DFT results

monoclinic CsScS2 [C2/c] was studied in DFT (r2SCAN), where its density equals 2.778 g/cm³, its mean distance to the nearest neighbour equals 2.746 Å, its lattice constant a equals 8.469 Å, its lattice constant b equals 11.88 Å, its lattice constant c equals 6.501 Å and its β of the conventional cell equals 117.8 °.
Within DFT-PBEsol, tetragonal HfTi3Cu2 [P4mm] is found to have a bulk modulus of 135 GPa.
rhombohedral Pb3SnO6 [R-3] was studied in DFT (LDA), where its mean electron mass equals 2.10 electron masses.
orthorhombic Sr4ZnCd [Cmmm] was studied in hybrid DFT (HSE06), where its energy of formation equals -0.15 eV per atom.
rhombohedral KY2FeO6 [R-3] was studied in CHGNet 0.3.0+D3(BJ) (machine-learned potential), where its elastic constant C44 equals 18.49 GPa, its Poisson's ratio (Hill average) equals 0.328, its longitudinal speed of sound in a polycrystal equals 4.945 km/s, its transverse speed of sound in a polycrystal equals 2.502 km/s and its elastic Debye temperature equals 345.7 K.
B82-Zr2Al [P6_3/mmc] was studied in DFT-PBEsol, where its lowest optical phonon at the zone centre (negative if imaginary) equals 106.2 cm⁻¹.
tetragonal ZrAuGe2 [P4/mmm] was studied in DFT (LDA), where its mean Fermi velocity equals 6.240 10⁵ m/s.
Within DFT (r2SCAN), trigonal MoSiC2 [P3m1] is found to have a volume of 11.5 Å³ per atom.